Crystal, Space group, Functional, Remark, Highest phonon frequency [cm-1]
orthorhombic FePV, "Pnma, #62", r2SCAN meta-GGA, "may be too low, without LO-TO splitting", 466